- ZnCeCsTe3 [Cmcm, #63]: r2SCAN+rVV10 shifted to the HSE06 gap RI at 589 nm (along a) 2.54, b-axis refractive index at 589 nm 2.38, refractive index along the c axis at 589 nm 2.55